First-principles data

compound	space group	system	method	remark	result	experiment
K2MgCrF6	I4/mmm	at 5 GPa	CHGNet 0.3.0 (machine-learned potential)	-	average volume per atom 13.4 A^3/atom	-
ordered In0.5Ga0.5Se	-	two-dimensional structure, +3.2% uniaxial strain along a shortest lattice vector	PET-MAD-S 1.6 (machine-learned potential)	-	strain-induced change in total energy 5.851 meV per atom; uniaxial stress (tension positive) 1.720 N/m	-
GeS2Zn	R-3m	-	WC	-	calculated E_gap 0.00 eV	-
magnesite (magnesium carbonate)	-	+3.6% uniaxial strain along [11-20]	DFT (PBE)	-	lattice parameter a 4.697 angstrom; c-axis lattice parameter 15.04 angstrom; ρ 2.861 g/cm³; mean NN distance 1.462 angstrom; shortest Mg–neighbor distance in the first coordination shell 2.112 angstrom; first-shell Mg bond distance (max.) 2.186 angstrom	unstrained MgCO3 (R-3c): a = 4.632, c = 14.991 Å; unstrained MgCO3 (magnesite, R-3c): density = 3 g/cm³ (specific gravity)
Fe3Mn2	C2/m	-	MACE-MPA-0 (machine-learned potential)	-	average volume per atom 11.0 A^3/atom	-
AlSb	F-43m	+1.5% uniaxial strain along [001]	DFT (PBEsol)	-	ρ 4.214 g/cm³; mean NN distance 2.670 angstrom; shortest Sb–neighbor distance in the first coordination shell 2.670 angstrom; first-shell Sb bond distance (max.) 2.670 angstrom; average transverse strain -0.482 %	unstrained AlSb (cubic, F-43m): density = 4.26 g/cm³ (298 K)
Ge2Zn3	P4/mbm	at 8 GPa	DFT (PBE)	-	volume change -10.26 %	-
In4SbBi3	I4mm	-	DFT (PBE)	-	calculated E_gap 0.00 eV	-
tetradymite-type Sb2SeTe2	-	+1.6% biaxial strain in the (0001) plane, other dimensions held	vdW-DF-C09	-	strain-induced change in total energy 5.132 meV per atom; average in-plane normal stress (+ tensile, − compressive) 1.566 GPa	-
Ge5Si	P3m1	+1% biaxial strain in the (0001) plane	PET-MAD-S 1.6 (machine-learned potential)	-	frequency of the lowest Γ-point optical mode (negative values denote imaginary frequencies) 56.98 cm⁻¹	-
B2 GaNi	Pm-3m	on the lattice of NiAl	DFT (PBEsol)	-	mean density of states in a window of roughly ±0.2 eV centred on E_F 0.425 states/eV per atom; ⟨v_F⟩ 7.372 10⁵ m/s; largest local magnetic moment (spin contribution) 0.000 μB	-
ordered TiSi0.5Sn0.5	Pmmm	on the lattice of Ti2SiGe	DFT (PBEsol)	doubtful	⟨v_F⟩ 3.674 10⁵ m/s	-
Al2CuIrRu2	P4/mmm	-	DFT (PBE)	-	mean density of states in a window of roughly ±0.2 eV centred on E_F 1.033 states/eV per atom; polarization-averaged intraband plasma energy 5.336 eV; ħω_p,ab 5.861 eV; ρ × λ (directional average) 7.951 10⁻¹⁶ Ω m²; resistivity–mean free path product in the basal plane 6.605 10⁻¹⁶ Ω m²; (ρλ)_c 13.42 10⁻¹⁶ Ω m²	-
Ga2AsCl	Pmn21	+1.12% shear strain between [001] and [010]	DFT (PBEsol)	-	mean density of states in a window of roughly ±0.2 eV centred on E_F 0.056 states/eV per atom; strain-induced change in total energy 0.238 meV per atom; shear stress τ 0.325 GPa	-
berlinite (aluminum orthophosphate)	-	-	PBE0@PBE	-	calculated E_gap 8.39 eV	AlPO4 (phase not stated): optical gap = 8.1 eV
BiO2TeY	I4mm	-	WC	-	average electron effective mass 0.17 m0	-
CsKMnO3	Cmcm	-	PBE+U	-	lattice parameter a 6.415 angstrom; unit-cell edge length b 11.96 angstrom; c-axis lattice parameter 5.692 angstrom	-
Ag2Au2PdSb	P-4m2	+4.5% shear strain between [110] and [001]	CHGNet 0.3.0 (machine-learned potential)	-	strain-induced change in total energy 1.390 meV per atom; shear stress τ 0.444 GPa	-
HfSSe	P3m1	-	PET-OMat-S+D3(BJ) (machine-learned potential)	-	enthalpy of formation -1.52 eV per atom	-
O6V2Y	C2	-	DFT (r2SCAN)	-	largest local magnetic moment (spin contribution) 0.910 μB	-
AgAl2Ni	R3m	-	MACE-MPA-0 (machine-learned potential)	-	elastic stiffness constant C44 35.40 GPa; Poisson's ratio (Hill) 0.350; longitudinal sound speed in the polycrystalline material 4.947 km/s; transverse elastic wave velocity in the polycrystal 2.374 km/s; Debye characteristic temperature from elastic data 321.9 K	-
Li7NbO6	R3	+2% biaxial strain in the (0001) plane	vdW-DF-cx	-	calculated E_gap 3.78 eV	-
silicon dioxide	P3121	+3.6% biaxial strain in the (0001) plane	rigid-ion Morse (force field)	-	strain-induced change in total energy 8.815 meV per atom; average in-plane normal stress (+ tensile, − compressive) 2.890 GPa	-
InPbTi6	P-6m2	-2% biaxial strain in the (11-20) plane	DFT (LDA)	-	out-of-plane strain normal to (11-20) 2.462 %	-